Computed values

[PBEsol (partly with r2SCAN force constants) + T-matrix and Boltzmann transport] zinc-blende SiC, chromium on the carbon site, charge state +1, 3 unpaired electrons, off-site Cr resembling a vacancy-interstitial pair, free-carrier scattering neglected, defect concentration 1 × 10²⁰ cm⁻³ (remark: the same calculation in r2SCAN missed its lab check on dopants that give free carriers; the defect's scattering is probably a little low; leaves out scattering by the defect's spin or reorientation): mean phonon-defect scattering rate (2 THz) = 4.0 ns⁻¹, mean phonon-defect scattering rate (3 THz) = 380 ns⁻¹, mean phonon-defect scattering rate (4 THz) = 35 ns⁻¹, mean phonon-defect scattering rate (6 THz) = 160 ns⁻¹, mean phonon-defect scattering rate (8 THz) = 210 ns⁻¹, mean phonon-defect scattering rate (12 THz) = 180 ns⁻¹